Mg3Ru (I4/mmm), neutral Ru vacancy, 32-atom cell by r2SCAN+SOC => density of states N(E) averaged over approximately E<sub>F</sub> ± 0.4 eV 0.507 states/eV per atom
IrLa<sub>2</sub>Ca, (11-20)-cut slab, about 8 Å thick (on the ordered crystal's own axes) by HSE06 => theoretical bandgap 0.0 eV
La2Pd4ZnAl3 (C222) by r2SCAN => cell parameter a 6.061 Å, lattice parameter b 6.473 Å, unit-cell parameter c 10.03 Å
Rh<sub>2</sub>BaGe<sub>2</sub> (I4/mmm, no. 139) by r2SCAN => average volume per atom 21 Å3/atom
Ga<sub>2</sub>AuLa (R-3m, no. 166), Ge replacing Ga (GeGa), 1 in 16 by PBEsol => energy of substitution -0.1 eV
TiTa5C3 (R3), Nb substituting for Ta (site 2 of 3), 1 in 20 by HSE06 => energy of substitution 0.2 eV
Sc<sub>2</sub>YMgO (P4/mmm, no. 123), neutral Mg-on-Y antisite (MgY), 30-atom cell, from the pure elements by r2SCAN => energy of formation 1.0 eV
Ni<sub>3</sub>Ru<sub>5</sub> (P-6m2, no. 187) by r2SCAN => density of states N(E) averaged over approximately E<sub>F</sub> ± 0.2 eV 1.103 states/eV per atom
MoCoP<sub>2</sub> (P6<sub>3</sub>/mmc, no. 194), neutral Mo-on-P antisite (MoP), 32-atom cell, from the pure elements by PBEsol => energy of formation 3.6 eV
GeS<sub>2</sub> (P4<sub>2</sub>/nmc, no. 137), Li replacing Ge (LiGe), 1 in 8 by rev-vdW-DF2 => reflectance at 589 nm 23.41 %, refractive index at a wavelength of 589 nm 2.815, refractive index at a wavelength of 193 nm 1.987
Re<sub>3</sub>P<sub>4</sub> (P-1, no. 2), Fe replacing Re (FeRe) (11-fold site), 1 in 15 by PBEsol => density of states N(E) averaged over approximately E<sub>F</sub> ± 0.4 eV 0.420 states/eV per atom
MnFe2Co2 (Fmmm), (010) surface, 7.9 Å film by r2SCAN => avg. NN distance r<sub>NN</sub> 2.451 Å, z<sub>max</sub> − z<sub>min</sub> of the slab's atomic positions 6.836 Å, shortest interatomic distance d<sub>min</sub> 2.397 Å
Ga<sub>5</sub>Co<sub>2</sub>La (100) (Immm, no. 71), 4.0 Å film by PBEsol => vacuum work function 3.9 eV
TiHfN<sub>2</sub> (P6<sub>3</sub>/mmc, no. 194) by PBEsol => formation energy from the elements -1.9 eV atom⁻¹
Ta5Ga3, (100) film, about 10 Å thick by r2SCAN => density of states N(E) averaged over approximately E<sub>F</sub> ± 0.2 eV 0.740 states/eV per atom
GeSe2 (I-42d), Ti substituting for Ge, 1 in 16 by r2SCANh => theoretical largest energy gap near the Fermi level 1.952 eV, theoretical energy separation between the highest filled and lowest empty states 1.952 eV [experiment: undoped GeSe2 (amorphous): optical gap 2.18 eV (298 K, Tauc gap)]